Simulation summary

Task: estimate the r²SCAN+rVV10 result for an inhibitor layer of phenol (bound by phenol + OH* → C6H5O* + H2O) on a-SiO<sub>2</sub> (4.1 OH/nm²) (in-plane cell area 1.45 nm², areal density of 0.7 molecules/nm²) (remark: one patch of a glass that a learned potential made; the slab has a lower form; this layer may not form).
Answer: highest occupied level of the slab (relative to vacuum) -6.71 eV and lowest unoccupied level of the slab (relative to vacuum) -1.83 eV

Task: estimate the r²SCAN+rVV10 result for the etch step (*Si)2(*SiF)SiF + HCl(g) → (*Si)2SiClF + *SiHF (HCl breaking the Si-Si dimer bond) on F-terminated Si(100)-(2×1) (one F per dimer atom) (lateral cell size: 1.18 nm²) (remark: its k-points omit Γ, so the gap may be too wide).
Answer: highest occupied level of the slab (before the step, relative to vacuum) -6.77 eV and lowest unoccupied level of the slab (before the step, relative to vacuum) -5.34 eV